{"formula": "zinc-blende GaAs", "sg": "F-43m", "case": "Ga on As's site next to Si on As's site, charge 0, spin 1/2, about C1 symmetry, nucleus: Ga with 1 Ga at 2.39 Å and 3 As at 2.43 to 2.49 Å, 2.39 Å from the atom with the most spin", "xc": "DD-PBE0 on HSE06 geometries", "remark": "sensitive to the k-mesh; rough, as it's sensitive to the k-mesh; the isotropic part lacks core polarization", "A_iso(⁶⁹Ga) [MHz]": -51.3, "axial hyperfine coupling constant b of ⁶⁹Ga (with A∥ = a + 2b) [MHz]": -0.67}
{"formula": "zinc-blende GaP", "sg": "F-43m", "case": "Mg on Ga's site next to O on P's site, charge -1, spin 1/2, about Cs symmetry, nucleus: Ga with 4 P at 2.36 to 2.37 Å, 3.9 Å from the atom with the most spin", "xc": "PBEsol on HSE06 geometries", "remark": "the isotropic part lacks core polarization", "A_iso(⁶⁹Ga) [MHz]": 86.3, "axial hyperfine coupling constant b of ⁶⁹Ga (with A∥ = a + 2b) [MHz]": 3.94}
{"formula": "α-gallium(III) nitride", "case": "defect pair of a substitutional arsenic impurity at the nitrogen site and a substitutional calcium impurity at the gallium site (As_N–Ca_Ga), charge 0, spin 1/2, about C3v symmetry, nucleus: Ga with 3 N at 1.91 to 1.95 Å and 1 As at 2.28 Å, 2.28 Å from the atom with the most spin, mean of 3 alike", "xc": "DD-PBE0 on HSE06 geometries", "remark": "the isotropic part lacks core polarization", "A_iso(⁶⁹Ga) [MHz]": -49.1, "axial hyperfine coupling constant b of ⁶⁹Ga (with A∥ = a + 2b) [MHz]": 2.61}
{"formula": "β-gallia", "sg": "No. 12", "case": "defect pair of a substitutional magnesium impurity at the gallium site and a substitutional zinc impurity at the gallium site (Mg_Ga–Zn_Ga), charge 0, spin 1, on the Ga site with 4 O at a mean 1.84 Å and the Ga site with 6 O at a mean 2.00 Å, about C1 symmetry, nucleus: Ga with 4 O at 1.81 to 1.90 Å, 4.81 Å from the atom with the most spin", "xc": "DD-PBE0 on HSE06 geometries", "remark": "the ground state is unsure; the isotropic part lacks core polarization", "A_iso(⁶⁹Ga) [MHz]": -33.6, "axial hyperfine coupling constant b of ⁶⁹Ga (with A∥ = a + 2b) [MHz]": -0.47}